DFT results

- surface step N2H4* + F* → NH2NH* + HF* on an Mo(321) slab carrying 10.8 preadsorbed F atoms per nm², 1.11 nm² of surface per periodic cell: harmonic transition-state theory on r²SCAN+rVV10//rev-vdW-DF2 (remark: the same calculation in rev-vdW-DF2 missed its lab check on clean surfaces' barriers; the layer rearranges into a higher form than its reference, and a lower one may exist) common logarithm of the rate constant of the forward reaction in s⁻¹ per site, at 200 °C and unit coverages 3.1, common logarithm of the rate constant of the forward reaction in s⁻¹ per site, at 300 °C and unit coverages 4.7, common logarithm of the rate constant of the forward reaction in s⁻¹ per site, at 400 °C and unit coverages 5.9
- SiH(NMe2)3 adsorbed on bare GaAs(110), coverage 0.74 per nm², intact: r²SCAN+rVV10 (remark: this method missed its lab check) adsorption energy (negative if bound) -1.03 eV
- bare monoclinic HfO2(-111), F atom (bonded to N; one of 3 alike) of intact adsorbed NF3, coverage 0.76 per nm²: r²SCAN+rVV10 (remark: at best metastable, as a reacted form is lower) F-N bond distance 1.37 angstrom, Δz above the uppermost heavy atom of the adsorbate-free surface 2.1 angstrom
- SiO2(101) (α-cristobalite, 4.9 single silanols/nm²), band of the torsion of OH bonded to Si (one mode per cell) at the reacting site before the step O-HfCl(OH)2* + H2O → O-Hf(OH)3* + HCl (earlier: HfCl4 binds at O-H and loses Cl as HCl, then H2O replaces the grafted group's Cl with OH, releasing HCl (twice)), cell covering 1.6 square nanometres: r²SCAN+rVV10 (remark: such values missed their lab check in r2SCAN+rVV10) harmonic frequency ω 800 cm^-1